Simulation summary

## clean c-TaN(100) with a distorted structure, surface Ta atom (bonded to 5 N, and to 2 C of the adsorbate; 0.6 Å below the adsorbate-free surface's top heavy atom; one of 2 alike) beside intact adsorbed pyridine, θ = 0.65 nm⁻²
PBEsol ΔSCF on r2SCAN+rVV10 geometries results
remark: its lab check passed, but had no case like this; the thin slab distorts; the surface is metastable, as it has a lower form; the slab is probably too thin, so it may be 0.4 eV off; its calibration, in a metal, may not carry over
Ta 4f7/2 core-level binding energy relative to EF (calibrated against one experimental peak): 23.74 eV